HSE06 gives Mg2TeSe (Pmc21) (remark: doubtful: it includes the strain energy of another functional's geometry) an energy of mixing ΔE_mix (reference states: MgTe and MgSe, both in space group P63mc) of 13.14 meV/atom.